Calculated properties

| formula | space group | system | theory | remark | highest-frequency Γ mode without LO–TO splitting [1/cm] |
|---|---|---|---|---|---|
| Ti4Ru4C3N | I4mm | - | MACE-MPA-0 (machine-learned potential) | without LO-TO splitting | 614 |
| Fe3Rh4Ge | P4/mmm | at 8 GPa | DFT (PBEsol) | without LO-TO splitting | 286 |
| KNa2TlBrCl3 | Pm | (001)-plane biaxial strain: +3% | DFT (PBEsol) | without LO-TO splitting | 160 |
| orthorhombic CaCl2 | Pnnm | - | DFT (PBEsol) | without LO-TO splitting | 246 |
| CsAcF4 | P4/mmm | - | r2SCAN meta-GGA | without LO-TO splitting | 350 |
| NbRu3 | P6_3/mmc | at the lattice parameters of VRu3 | SevenNet-l3i5 (machine-learned potential) | without LO-TO splitting | 260 |
| Co6Zn3Si2Ge | Cmmm | - | DFT (PBEsol) | without LO-TO splitting | 382 |
| Cs2Cd2SPo2 | C2/m | +3% uniaxial deformation along [001], cell otherwise fixed | r2SCAN meta-GGA | without LO-TO splitting | 306 |
| Mg3BN3 | P4/mmm | - | DFT (PBEsol) | without LO-TO splitting | 1744 |
| NaPbTeF | P4/nmm | at a pressure of 6 GPa | r2SCAN meta-GGA | without LO-TO splitting | 298 |
| TlPbTeI | R3m | - | DFT (PBEsol) | without LO-TO splitting | 108 |
| SnPbGe3Si3 | Pm | (001)-plane biaxial strain: -1% | PET-OMAD-S (machine-learned potential) | without LO-TO splitting | 385 |
| HfNi3 | Pm-3m | - | HSE06 hybrid DFT | without LO-TO splitting | 240 |
| CsRb2MgBr5 | Immm | (100)-plane biaxial strain: -0.75% | r²SCAN+D3(BJ) | without LO-TO splitting | 237 |
| ordered Ga0.25Al0.75As0.25Sb0.75 | R3m | - | PET-OMAD-S (machine-learned potential) | without LO-TO splitting | 345 |
| MgZnSi | F-43m | at the lattice parameters of MgZnGa | HSE06 hybrid DFT | without LO-TO splitting | 222 |